First-principles data

Formula	System	Theory	Remark	Electric quadrupole coupling constant C_Q of the O-17 nucleus [MHz]
a-InGaZnO4 cooled at a rate of 3 × 10¹² K/s	O atom (bonded to 2 In and 1 Ga; 3.08 Å from the defect) at an O vacancy (charge +2; the missing O was bonded to 3 Ga; nearest metals Ga at 1.7 Å, Ga at 2.1 Å, Ga at 2.7 Å, Ga at 2.7 Å and In at 3.3 Å)	HSE06 on r²SCAN geometries	such values missed their lab check; a learned potential made the glass; includes a lasting rearrangement of the glass	-5.69